First-principles data

Calculations on a W atom (bonded to 10 W at 2.65 to 3.15 Å and 1 Hf at 3.15 Å; 3.8 Å from the defect's centre; in the electrode's outer plane) at N on O's site (1.5 Å outside the electrode's outer plane) in a stack of monoclinic HfO2(010) film contacted on both sides by W(110) with LAK ΔSCF on r2SCAN geometries (remark: atoms' shifts narrowly missed their lab check; one small model of the interface; atoms move off their sites) yield a Fermi-level-referenced W 4f7/2 binding energy (calibrated with one measured line) of 30.54 eV and a W 4f core-level shift relative to the mean binding energy inside the defect-free electrode of -0.53 eV.
Calculations on a surface W atom (bonded to 10 W, and to 2 Cl of the adsorbate; 0.1 Å above the adsorbate-free surface's top heavy atom) beside reacted SnCl4 (split into Sn (on W) and 4 × Cl (on W)) on bare W(110) (coverage 0.88 per nm²) with RPBE ΔSCF on r2SCAN+rVV10 geometries (remark: its lab check passed, but had no case like this; other products may be lower) yield a W 4f7/2 core-level binding energy relative to E_F (calibrated against one experimental peak) of 31.45 eV and a W 4f7/2 relative binding energy (substrate line set to zero) of 0.06 eV.